Calculated properties

HfGe3O8 (space group C2/m, #12), start: r²SCAN, carriers: holes
functional: G0W0 from r2SCAN, with spin-orbit coupling where it matters, averaged at 300 K, over all directions
mean hole mass by G0W0: 1.75 mₑ

InGaAsP (space group Pmm2, #25), start: r²SCAN, carriers: holes
functional: G0W0 from r2SCAN, with spin-orbit coupling where it matters, averaged at 300 K, over all directions
mean hole mass by G0W0: 0.28 mₑ

ZnGaSbTe (space group R3m, #160)
functional: G0W0 from r2SCAN, with spin-orbit coupling where it matters, averaged at 300 K, over all directions
mean hole mass by G0W0: 0.28 mₑ

CdZnSbAs (space group P2_12_12_1, #19), start: r²SCAN, carriers: holes
functional: G0W0 from r2SCAN, with spin-orbit coupling where it matters, averaged at 300 K, over all directions
mean hole mass by G0W0: 0.24 mₑ

Cd2Ge2AsP3 (space group Pc, #7)
functional: G0W0 from r2SCAN, with spin-orbit coupling where it matters, averaged at 300 K, over all directions
mean hole mass by G0W0: 0.43 mₑ

SiC (space group P6_3, #173), start: r²SCAN, carriers: holes
functional: G0W0 from r2SCAN, with spin-orbit coupling where it matters, averaged at 300 K, over all directions
mean hole mass by G0W0: 1.07 mₑ
experiment: SiC (phase not stated): hole mass = 1 m_e

chalcopyrite CdSiAs2 (space group I-42d, #122), start: r²SCAN, carriers: holes
functional: G0W0 from r2SCAN, with spin-orbit coupling where it matters, averaged at 300 K, over all directions
mean hole mass by G0W0: 0.29 mₑ

BaSr2O2(O2) (space group I4/mmm)
functional: G0W0 from r2SCAN, with spin-orbit coupling where it matters, averaged at 300 K, over all directions
mean hole mass by G0W0: 1.67 mₑ

TiSi39C40 (space group Pm, #6), start: r²SCAN, carriers: holes
functional: G0W0 from r2SCAN, with spin-orbit coupling where it matters, averaged at 300 K, over all directions
mean hole mass by G0W0: 1.67 mₑ